{"formula": "cubic Ir", "sg": "Fm-3m, no. 225", "case": "freestanding 2.31 nm thick membrane with (100) surface orientation, made, [001] transport, 12 ML slab, 300 K", "xc": "PBEsol on rescaled r2SCAN geometries", "remark": "not checked against measurements", "G_ball/W [G₀/nm]": 50.6, "conductance per unit cross-section in the ballistic limit [×10¹⁵ S/m²]": 1.70, "ballistic conductance per unit area relative to bulk": 0.828, "bulk-normalized conductivity (CRTA, same τ as bulk)": 0.666}